We ran r2SCAN ΔSCF on r2SCAN+rVV10 geometries on a B atom (in BF2; bonded to 2 F, and to N of the surface) of reacted BF3 (split into BF2 (on Al and N) and F (on Al)) on clean AlN(10-10) (surface coverage 1.08 nm⁻²) (remark: its lab check passed, but had no case like this; other products may be lower; less sure, as electrons probably drifted into a level that the hole pulls down) and found that its B 1s binding energy (referenced to the vacuum level of the adsorbate-free surface, calibrated to one measured line) is 199.16 eV.

We ran HSE06-D3(BJ)//r2SCAN+rVV10 with a ωB97M-V cluster correction on the reaction SiH2(NEt2)2 → SiH2(NEt2)* + NEt2* (dissociative adsorption) on clean, OH-free siloxane surface of α-quartz SiO₂(0001) (periodic cell with a 1.44 nm² cross section) (remark: not checked against measurements) and found that its adsorption energy prior to reaction (negative values indicate binding) is -0.69 eV.